[GFN1-xTB (tight binding)] 8H-SiC (P63mc), B substituting for C (site 1 of 4), 12.5% B: computed widest gap near the Fermi level = 0.247 eV, computed gap between filled and empty levels = 0.000 eV [observed: undoped SiC (8H, P63mc): band gap = 2.86 eV (indirect, exciton gap)]